Simulation summary

Crystal & Space group & Case & Method & Remark & Magnetization M [μB per atom] \\
\hline
AlNi2Pd & P4/mmm & under 5 GPa & HSE12 & doubtful: the cell isn't fully relaxed & 0.23 \\